Calculated properties

MgS₂Zn in P4̄m2, tetragonal by PBE+D3 -> E_mix (ref. ZnS and MgS, both F4̄3m) 10.03 meV per atom